r2SCAN meta-GGA predicts that In6IrO12 (No. 148) has a volume of 12 Å³ per atom.